| formula | case | method | remark | result |
|---|---|---|---|---|
| P substituting for Co at the Σ9 (221)[1-10] symmetric tilt grain boundary in fluorite CoSi2 | solute on the roomiest Co site, 1.27 nm² of boundary per solute atom | r²SCAN | not checked against measurements | segregation energy from a substitutional site in bulk CoSi2 (negative if bound) 0.13 eV |
| Si substituting for Co at the coincidence interface of Si-terminated CoSi2(111) with Ta-terminated WC-type TaN(0001) | one antisite atom per 0.86 nm², matched at 7:12 surface cells, rotated by 10.9°, TaN strained by -2.2% and -2.2% | RPBE | not checked against measurements; an idealized interface, with no sites tried inside the TaN | segregation energy from a substitutional site in bulk CoSi2 (negative if bound) (most stable site) -0.45 eV |